Compound & Symmetry & System & Functional & Seebeck coefficient without doping at 300 K [μV/K] \\
\hline
rhombohedral Bi$_2$Po$_2$Te & R-3m & temperature: 300 & a constant relaxation time in r2SCAN with spin-orbit coupling & 105 \\
cubic CdGa$_6$GeAs$_8$ & F-43m & temperature: 300 & a constant relaxation time in r2SCAN with spin-orbit coupling & -30 \\